First-principles data

GdEr4Al15 (R-3m) / DFT-r2SCAN / maximum sphere-projected spin moment ms without 4f moments on Er: 7.13 μB